{"compound": "Ca2Ta2O6F", "space_group": "Fd-3m, no. 227", "method": "r2SCAN meta-GGA", "calculated density [g/cm^3]": 6.71, "ΔE vs. competing phases [meV/atom]": 77, "atomization energy per atom [eV per atom]": 6.76, "DOS at E_F [per eV per atom]": 0.14}